Computed values

formula, theory, remark, adsorption energy E_ads (negative = bound) [eV], ΔE_form (ref. CH4(g) and H2(g)) [eV]
cyclo[CH2CH2CH2CHCH] adsorbed on Mo/Si-terminated tetragonal MoSi2(110), optB88-vdW//rev-vdW-DF2, the same calculation in rev-vdW-DF2 missed its lab check, -1.13, 3.67